{"formula": "Ag3(AsO4)2", "sg": "P2_1/c, #14", "xc": "r2SCAN", "average volume per atom [Å³ per atom]": 14}
{"formula": "Ga13Sn3", "sg": "Amm2, #38", "xc": "r2SCAN", "Ga 4s partial density of states at the Fermi level per eV per Ga atom": 0.091, "Ga 4p partial density of states at the Fermi level per eV per Ga atom": 0.28, "Sn 5s partial density of states at the Fermi level per eV per Sn atom": 0.077, "Sn 5p partial density of states at the Fermi level per eV per Sn atom": 0.35}